Calculated properties

rhombohedral Sb2Se3 (R-3m), sheet, 3 layers by PBE+D3(BJ) => cleavage energy Ecl 0.42 J/m^2
Hf4ZrSe10 (No. 12), sheet, 1 layer thick by PBE+D3(BJ) => cleavage energy Ecl 0.44 J/m^2